Calculated properties

| compound | case | theory | remark | result |
|---|---|---|---|---|
| In-N bond breaking by HF(aq) plus H3O⁺(aq) in InN modeled as an In(NH2)2(NH3)-NHIn(NH2)2(NH3) cluster | reactants plus 3 explicit H2O, preformed etchant complex conc. 1 M, incoming group attaches to the metal first | ωB97M-V/SMD//B3LYP-D4 | this method missed its lab check; the change with temperature is unreliable; the metal has fewer neighbors than in many solids, so may react far more easily than its film; the metal may hold too few waters; ωB97M-V's barriers on metals are below measured ones; forms with a further bridge, which can be much lower, were left out | Gibbs energy barrier at 80 °C (largest rise from the reactants or any minimum reached first) 86.6 kJ/mol; log10 of the Eyring rate per bond in s⁻¹ (80 °C, 1 mol/L of preassociated etchant) 0.1 |
| H3PO4-promoted Si–O bond cleavage by water in the zirconium silicate cluster SiF3-OZr(OH)3 in aqueous solution | 3 additional explicit H₂O, etchant at 1 mol L⁻¹, associative reaction path | ωB97M-V/SMD//B3LYP-D4 | this method missed its lab check; the change with temperature is unreliable; the metal has fewer neighbors than in many solids, so may react far more easily than its film; the metal may hold too few waters; forms with a further bridge, which can be much lower, were left out | Gibbs energy barrier at 80 °C (largest rise from the reactants or any minimum reached first, even off the path) 43.0 kJ/mol; log10 of the Eyring rate per bond in s⁻¹ (80 °C, 1 mol/L of etchant) 6.5; Gibbs energy barrier at 160 °C (largest rise from the reactants or any minimum reached first, even off the path) 43.6 kJ/mol; log10 of the Eyring rate per bond in s⁻¹ (160 °C, 1 mol/L of etchant) 7.7 |
| breaking of the silicon–germanium bond of Si(GeH3)2(OH)-GeH3, a cluster mimicking SiGe, by the F⁻ anion with the NH4⁺ cation in water | 3 additional explicit water molecules, 1 M preassociated etchant, associative pathway | ωB97M-V/SMD//B3LYP-D4 | this method missed its lab check; the change with temperature is unreliable; ωB97M-V's barriers for Ge and SiGe are far above those from measured etch rates | Gibbs energy barrier at 80 °C (largest rise from the reactants or any minimum reached first) 56.2 kJ/mol; log10 of the Eyring rate per bond in s⁻¹ (80 °C, 1 mol/L of preassociated etchant) 4.5 |